Sc2CoSiN4 (P-6m2) by PBE (remark: doubtful) -> magnetic moment 0.18 μ_B/atom